Simulation summary

At the r2SCAN meta-GGA level, the neutral point defect V_Te (site 2 of 3) in Cd2STe [P3m1, #156] (relative to the pure elements, supercell of 36 atoms) (remark: doubtful: two programs disagree under PBEsol) shows a formation energy of 2.26 eV.

According to optPBE-vdW, a free-standing 2D crystal of 1T'-Te2W [P21/m, #11] (2 layers thick) has a density of states within about 0.2 eV of the Fermi level of 0.177 states/eV per atom.

According to HSE06 hybrid DFT, the point defect O_F in F6NiRh [R-3, #148] (x_O = 16.7%) (remark: doubtful: the run may have ended in a false, metastable or unconverged electronic or spin state) has a calculated widest gap near the Fermi level of 2.396 eV, a calculated gap between filled and empty levels of 2.396 eV and a net spin moment of the cell of 2 μB.

According to r2SCAN meta-GGA, the neutral point defect V_Sn in Al3Ba5Ga2Sn [P-6m2, #187] (periodic cell with 44 atoms) has a mean outward shift of the defect site's first shell of neighbours of -0.061 Å and a largest shift of a host atom of 0.211 Å.